When the reaction Rh(CH<sub>2</sub>CHCH)* → Rh* + CH<sub>2</sub>CHCH* on Al/Rh-terminated RhAl(110) is calculated with harmonic transition-state theory on rev-vdW-DF2 (remark: this method missed its lab check on barriers), the 200 °C forward rate constant, log10(k/s⁻¹) is 3.5, the 300 °C forward rate constant, log10(k/s⁻¹) is 5.2, the 400 °C forward rate constant, log10(k/s⁻¹) is 6.5 and the log10 of the reverse rate coefficient in s⁻¹ per surface site at 300 °C, for unit coverages of the reacting species is 11.0.
We ran LAK on r2SCAN geometries on a Zn atom (bonded to 4 O; 2.82 Å from the defect) at an O vacancy (charge +2; the missing O was bonded to 3 In; nearest metals In at 2.2 Å, In at 2.5 Å, Ga at 2.7 Å, Zn at 2.7 Å and Zn at 2.8 Å) in amorphous indium gallium zinc oxide with an atomic ratio of In:Ga:Zn = 2:1:1 (remark: such values missed their lab check; a learned potential made the glass; includes a lasting rearrangement of the glass) and found that its ⁶⁷Zn quadrupole coupling C_Q (eQV_zz/h) is 25.7 MHz.
When a surface Zr atom (bonded to 7 O, and to O of the adsorbate; 1.5 Å below the adsorbate-free surface's top heavy atom) beside reacted tBuCOOH (split into C5H9O2 (on Zr) and H (on O)) on OH-terminated m-ZrO<sub>2</sub>(-111) (4.5 bridging OH nm⁻²) (at a coverage of 0.75/nm²) is calculated with PBEsol ΔSCF on r2SCAN+rVV10 geometries (remark: its lab check passed, but had no case like this; other products may be lower; less sure for a transition metal in a compound), the Zr 3d5/2 BE shift from the substrate signal is 0.52 eV.
We ran r2SCAN ΔSCF on r2SCAN+rVV10 geometries on an O atom (in a molecule with no bond to the surface; bonded to C; accepting 2 H bonds from O) of intact adsorbed acetylacetone (enol) on hydroxylated α-Al2O3(0001), with 15.3 bridging OH per nm² (coverage 0.73 per nm²) and found that its O 1s core-level shift excluding final-state screening, relative to the same line of the substrate is 2.06 eV.
We ran PBEsol on r2SCAN+rVV10 geometries on perovskite-phase NaTaO<sub>3</sub> ((001)-oriented film under +1% biaxial strain, space group P21/m, pseudocubic setting with a ≤ b) (remark: not checked against measurements) and found that its ⟨Z*<sub>aa</sub>⟩ of Na is 1.09 e, its mean Born effective charge Z*<sub>bb</sub> of Na is 1.08 e, its mean Z*<sub>cc</sub>(Na) is 1.08 e, its ⟨Z*<sub>aa</sub>⟩ of Ta is 8.37 e, its mean Born effective charge Z*<sub>bb</sub> of Ta is 8.35 e and its mean Z*<sub>cc</sub>(Ta) is 8.34 e.
When the band of the bend of SiH bonded to two C and Si (the higher in wavenumber of 2 such; 3 modes per cell) at the reacting site before the step CH3(g) + H* → CH4(g) (at a surface Si atom) on H-covered 3C-SiC(001)-2×1 (1.5 nm² cell) is calculated with r2SCAN+rVV10 (remark: less sure, as it couples to atoms that were held), the intensity-weighted mean harmonic frequency is 752 cm^-1 and the ω<sub>harm</sub> (D in place of H) is 564 cm^-1.
We ran r2SCAN+rVV10 on a C atom (in CH3; bonded to 3 H, and to Hf of the surface) of reacted InMe3 (split into C2H6In (on F) and CH3 (on Hf)) on fluorinated m-HfO<sub>2</sub>(-111) slab with 18.3 F atoms per nm² of surface (at a coverage of 0.76/nm²) (remark: the surface is metastable, as it has a lower form; other products may be lower) and found that its smallest bonded C–H distance is 1.09 angstrom, its largest bond length d(C–H) is 1.10 angstrom, its C–Hf(surf) bond length is 2.19 angstrom and its z − z(top heavy atom of the adsorbate-free surface) is 1.8 angstrom.
We ran B2GP-PLYP-D3(BJ)//ωB97X-D3(BJ) on the gas-phase dissociative ionization e⁻ + TaPhF4 → TaPhF3 + F⁺ + 2 e⁻ (remark: not checked against measurements) and found that its thermochemical threshold at 0 K is 23.57 eV.
We ran HSE06 on a substitutional Ru impurity at the Ge site in alpha-quartz GeO<sub>2</sub> in P3<sub>1</sub>21 (atoms exchanged with reservoirs of the pure elements) (remark: a hybrid suits this metal reservoir poorly; not checked against measurements) and found that its defect formation energy of the -2 charge state for E<sub>F</sub> at the valence band edge is 14.86 eV.
When Al on Zn's site next to a vacancy of In in InGaZnO4 in P2/m (Ga and Zn ordered in rows, charge -1, spin 1/2, on the In site with 6 O at a mean 2.19 Å, about Cs symmetry, nucleus: Al with 4 O at 1.75 to 1.84 Å, part of the defect, 5.74 Å from the atom with the most spin) is calculated with HSE06, the quadrupole coupling constant C<sub>Q</sub>(²⁷Al) is -2.22 MHz, the asymmetry parameter η is 0.44 and the site spin magnetisation (Voronoi-cell integration) is 0.000 electrons.
We ran B2GP-PLYP-D3(BJ)//ωB97X-D3(BJ) on gaseous GaBr2I (name: dibromoiodogallium) and found that its vertical IE is 10.03 eV.
When an adatom of O on free-standing monolayer phosphorene is calculated with rev-vdW-DF2 (remark: not checked against measurements), the neutral defect formation energy referenced to O<sub>2</sub> gas is -2.18 eV.
We ran ωB97M-V//r2SCAN+rVV10 on the etch reaction AlF3(s) + 2 CH4(g) → AlF(CH3)2(g) + 2 HF(g) of crystalline AlF<sub>3</sub> in R-3c (remark: only r2SCAN+rVV10 has a lab check's verdict) and found that its overall reaction energy per atom removed is 6.92 eV.
We ran RPBE on r2SCAN+rVV10 geometries on a shorted capacitor of polar (Pca21) Hf0.5Zr0.5O2 (001) on Ti-ended TiN(111) and under W(110) (8 cation planes thick, ordered alloy, rock-salt TiN and bcc W strained to fit the film, abrupt single-domain model, polarization counted from cubic fluorite, polarized toward the top interface) (remark: not checked against measurements) and found that its internal electric field along the film normal (positive along the polarization) is 3.9 MV/cm.
We ran LAK on r2SCAN geometries on an O atom (bonded to 2 In and 2 Zn; 3.59 Å from the defect) at an O vacancy holding two H (charge 0; as two H on metals; the missing O was bonded to 2 In and 1 Ga; nearest metals Ga at 1.8 Å, In at 2.1 Å, Zn at 3.0 Å, In at 3.2 Å and Zn at 3.4 Å) in amorphous indium gallium zinc oxide with an atomic ratio of In:Ga:Zn = 5:1:6 (remark: such values missed their lab check; a learned potential made the glass; includes a lasting rearrangement of the glass) and found that its NQCC C_Q for ¹⁷O is -1.63 MHz.
We ran scalar-relativistic r2SCAN on an isolated pair of neutral Ar and Ti atoms (lowest electronic state found, the interaction energy over the bare nuclei's repulsion) (remark: not checked against measurements; r2SCAN's free Ti atom has a configuration that isn't the lowest in CCSD(T)) and found that its screening function at an interatomic distance of 1.4 Å is 0.00468, its screening function at an interatomic distance of 1.5 Å is 0.00346, its screening function at an interatomic distance of 1.6 Å is 0.00253, its screening function at an interatomic distance of 1.8 Å is 0.00133, its screening function at an interatomic distance of 2 Å is 0.000653 and its screening function at an interatomic distance of 2.2 Å is 0.000310.